Computed values

Task: estimate the rev-vdW-DF2//r²SCAN+rVV10 result for (cyclopentadienyl)tris(dimethylamido)hafnium adsorbed on a full inhibitor layer of HCOOH (bound by HCOOH → CHO2* + ½ H2; 7.4 per nm²) on bare W(110) (1.48 nm² cell) (remark: not checked against measurements).
Answer: energy change on adsorption of the intact molecule (negative if bound) -0.69 eV

Task: estimate the HSE06-D3(BJ)//r²SCAN+rVV10 result for Mo(CO)6 adsorbed on a full inhibitor layer of (dimethylamino)trimethylsilane (bound by SiMe3(NMe2) + H* → SiC3H9* + C2H7N; 2.8 per nm²) on a-SiO2 slab with 4.1 surface OH per nm² (in-plane cell area 1.45 nm²) (remark: not checked against measurements; one patch of a glass that a learned potential made; the slab has a lower form).
Answer: energy change on adsorption of the intact molecule (negative if bound) -0.62 eV

Q: What does optB88-vdW//r²SCAN+rVV10 give for bis(cyclopentadienyl)dimethylhafnium adsorbed on clean Cu(111) surface (in-plane cell area 0.88 nm²) (remark: not checked against measurements)?
A: The energy change on adsorption of the intact molecule (negative if bound) is -0.87 eV.

Task: estimate the rev-vdW-DF2//r²SCAN+rVV10 result for bis(ethylbenzene)molybdenum adsorbed on a full inhibitor layer of acetic acid (bound by AcOH → C2H3O* + O* + ½ H2; 3.9 per nm²) on bare Mo(110) (1.54 nm² cell) (remark: not checked against measurements; its electronic state is in doubt).
Answer: energy change on adsorption of the intact molecule (negative if bound) -1.10 eV

Task: estimate the r²SCAN+rVV10 result for HfCl4 adsorbed on amorphous Si3N4, surface groups: 4.3 NH2/nm² + 4.3 NH/nm² (in-plane cell area 1.16 nm²) (remark: not checked against measurements; one patch of a glass that a learned potential made; the slab has a lower form).
Answer: energy change on adsorption of the intact molecule (negative if bound) -2.08 eV

Task: estimate the r²SCAN+rVV10 result for methoxo(methyl)bis(methylcyclopentadienyl)hafnium adsorbed on a full inhibitor layer of trimethoxy(propyl)silane (bound by Si(nPr)(OMe)3 → SiC6H15O3* + ½ H2; 1.9 per nm²), less one molecule per cell, on clean Ru(0001) surface (in-plane cell area 1.57 nm²) (remark: not checked against measurements).
Answer: energy change on adsorption of the intact molecule (negative if bound) -1.73 eV

Q: What does r²SCAN+rVV10 give for MoO2Cl2 adsorbed on a full inhibitor layer of pyrrole (bound by pyrrole + OH* → C4H4N* + H2O; 2.7 per nm²), less one molecule per cell, on a-Al2O3 slab with 7.2 surface OH per nm² (in-plane cell area 1.11 nm²) (remark: not checked against measurements; one patch of a glass that a learned potential made; the slab has a lower form)?
A: The energy change on adsorption of the intact molecule (negative if bound) is -1.24 eV.

Task: estimate the optB88-vdW//r²SCAN+rVV10 result for tricarbonyl(cycloheptatriene)molybdenum adsorbed on a full inhibitor layer of butylphosphonic acid (bound by BuPO3H2 → PC4H10O3* + ½ H2; 5.6 per nm²) on pristine TiN(100) (in-plane cell area 1.78 nm²) (remark: not checked against measurements).
Answer: energy change on adsorption of the intact molecule (negative if bound) -0.57 eV